Computed values

[GFN1-xTB (tight binding)] SnSi₄C₃Ge₂ (P3m1), P substitutional on C (P(C)) (next to 1 Si), substituted fraction x = 1/9: density of states within about 0.4 eV of the Fermi level = 0.180 states/eV per atom
[DFT (LDA)] Ti₂PdN (R-3m), neutral Ti-on-Pd antisite (Ti(Pd)), periodic cell with 28 atoms (remark: doubtful: the average over energy may be far from the value at the Fermi level itself, and can even change the other way): density of states within about 0.4 eV of the Fermi level = 0.729 states/eV per atom
[DFT-r2SCAN] Co7Pt (Fm-3m), Cu substituting for Co (next to 12 Co), 1 in 28: density of states within about 0.4 eV of the Fermi level = 0.819 states/eV per atom, spin polarisation near the Fermi level = -69.93 %, net spin moment of the cell = 52.87 μB, largest spin moment on one atom = 2.007 μB
[DFT-HSE06] LaPd2SbP (Cmme): density of states within about 0.4 eV of the Fermi level = 0.278 states/eV per atom
[DFT-PBEsol] FeIr₂Ni₈ (C2/m): density of states within about 0.4 eV of the Fermi level = 1.365 states/eV per atom, spin polarisation near the Fermi level = -18.84 %, shear modulus (Hill average) = 110.3 GPa, Young's modulus (Hill average) = 287.4 GPa, largest spin moment on one atom = 2.886 μB, Poisson's ratio (Hill average) = 0.303
[DFT-HSE06] Hf₄Co₇Ge₆ (Im-3m), As substitutional on Co (As(Co)) (6-fold site), substituted fraction x = 1/14: density of states within about 0.4 eV of the Fermi level = 0.217 states/eV per atom, spin polarisation near the Fermi level = 8.49 %, net spin moment of the cell = 20.32 μB, largest spin moment on one atom = 1.724 μB
[DFT-r2SCAN] Nb6Mo5Co (C2/m): density of states within about 0.4 eV of the Fermi level = 0.636 states/eV per atom
[DFT (LDA)] TiPtSTe3 (P3m1), neutral Te vacancy (site 2 of 3), 24-atom cell: density of states within about 0.4 eV of the Fermi level = 0.758 states/eV per atom, net spin moment of the cell = 0.003 μB, largest spin moment on one atom = 0.002 μB
[DFT-PBEsol] Ti₂MnIn (P4/mmm), Zn substitutional on In (Zn(In)), substituted fraction x = 1/8: density of states within about 0.4 eV of the Fermi level = 0.595 states/eV per atom
[r2SCAN+SOC] Ti₈CN₄ (P-4m2), Hf substitutional on Ti (Hf(Ti)) (site 4 of 4), substituted fraction x = 1/16: density of states within about 0.4 eV of the Fermi level = 0.498 states/eV per atom
[HISS] Nb2W3Mo2 (R-3m), neutral W vacancy (next to 1 Mo, 3 Nb and 4 W), 28-atom cell: density of states within about 0.4 eV of the Fermi level = 0.476 states/eV per atom
[TM] PdTe2 (P-3m1): density of states within about 0.4 eV of the Fermi level = 0.433 states/eV per atom
[DFT (LDA)] Mo₃Ni₂N (P4₁32), S substitutional on N (S(N)), substituted fraction x = 1/4: density of states within about 0.4 eV of the Fermi level = 0.695 states/eV per atom
[DFT-r2SCAN] Sc₃Ru₂Ga (P4/mmm): density of states within about 0.4 eV of the Fermi level = 0.452 states/eV per atom, shear modulus (Hill average) = 61.46 GPa, Young's modulus (Hill average) = 158.3 GPa, elastic constant C11 = 223.6 GPa, elastic constant C12 = 72.39 GPa, elastic constant C13 = 87.24 GPa
[DFT-HSE06] La₂Ir₅B₄ (Fmmm), Ag substitutional on Ir (Ag(Ir)) (site 2 of 3), substituted fraction x = 1/15: density of states within about 0.4 eV of the Fermi level = 0.276 states/eV per atom
[SOGGA11] ZrTa₄C₃ (P6₃/mmc), Ge substitutional on C (Ge(C)) (site 1 of 2), Ge doping level: 16.7%: density of states within about 0.4 eV of the Fermi level = 0.617 states/eV per atom